Computed values

scheelite-type CaMoO4 (I41/a), nitrogen-for-oxygen substitution / hybrid DFT (HSE06) (remark: further charges may be stable) / (3+/+) thermodynamic transition level above the valence band edge: 1.63 eV / (3+/+) thermodynamic transition level below the conduction band edge: 3.43 eV / (+/0) thermodynamic transition level above the valence band edge: 2.10 eV / (+/0) thermodynamic transition level below the conduction band edge: 2.97 eV / (0/-) thermodynamic transition level above the valence band edge: 2.20 eV / (0/-) thermodynamic transition level below the conduction band edge: 2.86 eV
(100)-oriented Mg2GeO4 surface (Fd-3m), top layer half a plane of Mg2O4, then Ge / DFT (r2SCAN) / surface energy σ: 1.66 J/m2
(001)-oriented ordered La3IrTe1.5Se0.5 surface (C2/m), top layer Se, then La / r2SCAN+rVV10 / work function Φ: 4.33 eV
(110)-oriented MgScRhO4 surface (Imma), top layer half a plane of Mg, then 2 O / DFT (r2SCAN) / shift of the outer Mg atoms toward the vacuum, relative to the slab midplane: -0.96 angstrom